[revPBE+D3(BJ)] BC8 Sn (remark: doubtful: it includes the strain energy of another functional's geometry): energy relative to the diamond cubic phase = 28.99 meV per atom